Crystal & Space group & Method & Net magnetic moment [μB per atom] \\
\hline
MgSn$_{2}$F$_{6}$ & R3 & rev-vdW-DF2 & 0.0 \\
V$_{2}$Mn$_{2}$FeB$_{2}$ & Pmmn & r2SCAN meta-GGA & 0.0 \\